Cl at a vacancy trap on the Ti sublattice of dititanium nitride (Ti$_2$N) [P4$_2$/mnm, No. 136] (Cl coordinated by 5 Ti and 4 N) was studied in DFT (r2SCAN), where its shortest Cl-Ti distance equals 2.37 Å, its shortest Cl-N distance equals 2.50 Å and its distance of Cl from the nearest ideal Ti site (a vacated one) equals 1.35 Å.